* α-quartz silicon dioxide [P3_221], complex of H at an interstitial site and Ga at the Si position, charge -1, spin 1/2, about C1 symmetry, nucleus: O with 1 Si at 1.59 Å, 1 H at 1.66 Å and 1 Ga at 1.93 Å, 1.93 Å from the atom with the most spin: hybrid DFT (HSE06) (remark: this charge is never the stable one) ¹⁷O A-tensor eigenvalue of smallest magnitude -62.0 MHz, ¹⁷O A-tensor eigenvalue of intermediate magnitude -62.7 MHz, oxygen-17 hyperfine interaction tensor eigenvalue farthest from zero -100 MHz, core-polarisation term of the isotropic ¹⁷O HFCC 9.06 MHz
* melt-quenched amorphous InGaZnO4 (quench rate 270 K/ps), Ga atom (neighbours O at 1.81, 1.83 and 1.84 Å; H at 1.62 Å; nearest metal Zn at 3.03 Å; 1.62 Å from the defect) at an O vacancy holding one H (charge +1; as H on metal; the missing O was bonded to 1 In, 1 Ga and 2 Zn; nearest metals Ga at 1.9 Å, Zn at 2.0 Å, In at 2.1 Å, Zn at 2.6 Å and Ga at 3.5 Å): LAK on r²SCAN geometries (remark: such values missed their lab check; a learned potential made the glass) C_Q (e²qQ/h) of ⁷¹Ga -7.4 MHz, EFG tensor asymmetry 0.78